{"formula": "Ca2MgS3", "sg": "Immm, no. 71", "xc": "DFT (PBEsol)", "remark": "without LO-TO splitting", "highest optical phonon frequency at Γ [cm-1]": 281}